{"formula": "Hf2Ge", "sg": "I4/mcm", "case": "+1.6% biaxial strain in the (110) plane", "xc": "HSE06", "energy relative to the unstrained cell [meV/atom]": 8.287, "mean in-plane stress, positive in tension [GPa]": 4.082}
{"formula": "V5B6", "sg": "Cmmm", "case": "+2.4% biaxial strain in (001), no Poisson relaxation", "xc": "PET-OMAD-S (machine-learned potential)", "energy relative to the unstrained cell [meV/atom]": 19.84, "mean in-plane stress, positive in tension [GPa]": 14.82}
{"formula": "Sc2PdSi2", "sg": "C2/m", "case": "ε_[001] = +1.2%, uniaxial", "xc": "r2SCAN", "energy relative to the unstrained cell [meV/atom]": 1.255, "uniaxial stress, positive in tension [GPa]": 1.954}
{"formula": "CuGaSnSe4", "sg": "I-4", "case": "(001)-plane biaxial strain: +1%", "xc": "PBEsol", "energy relative to the unstrained cell [meV/atom]": 0.723, "mean in-plane stress, positive in tension [GPa]": 0.526}
{"formula": "Al8C2S7O", "sg": "Cm", "case": "-0.75% biaxial strain in the (010) plane", "xc": "MS-PBEl", "energy relative to the unstrained cell [meV/atom]": 0.825, "mean in-plane stress, positive in tension [GPa]": -0.864}
{"formula": "CdGd3O", "sg": "R-3m", "case": "ε_[0001] = -2%, uniaxial", "xc": "CHGNet 0.3.0 (machine-learned potential)", "energy relative to the unstrained cell [meV/atom]": 1.717, "uniaxial stress, positive in tension [GPa]": -1.037}
{"formula": "MgTi2TaO6", "sg": "R3", "case": "(0001)-plane biaxial strain: -0.8%", "xc": "PBEsol", "energy relative to the unstrained cell [meV/atom]": 1.372, "mean in-plane stress, positive in tension [GPa]": -2.457}
{"formula": "CaCu3O4", "sg": "Cmmm", "case": "ε_[010] = -0.5%, uniaxial", "xc": "MACE-MPA-0 (machine-learned potential)", "energy relative to the unstrained cell [meV/atom]": 0.264, "uniaxial stress, positive in tension [GPa]": -1.373}
{"formula": "CuIr7", "sg": "Fm-3m", "case": "(001)-plane biaxial strain: -2%", "xc": "PBEsol", "energy relative to the unstrained cell [meV/atom]": 18.96, "mean in-plane stress, positive in tension [GPa]": -11.41}
{"formula": "tetragonal CsO2", "case": "(001)-plane biaxial strain: +2.4%", "xc": "PET-OMat-S (machine-learned potential)", "energy relative to the unstrained cell [meV/atom]": 3.927, "mean in-plane stress, positive in tension [GPa]": 0.921}
{"formula": "CoPdNi2Si4", "sg": "Pm", "case": "(001)-plane biaxial strain: -1.5%", "xc": "PET-MAD-S 1.6 (machine-learned potential)", "energy relative to the unstrained cell [meV/atom]": 4.552, "mean in-plane stress, positive in tension [GPa]": -4.128}
{"formula": "Sn2Si4C3Ge3", "sg": "Pmm2", "case": "(010)-plane biaxial strain: +2%", "xc": "MACE-MPA-0 (machine-learned potential)", "energy relative to the unstrained cell [meV/atom]": 6.914, "mean in-plane stress, positive in tension [GPa]": 3.113}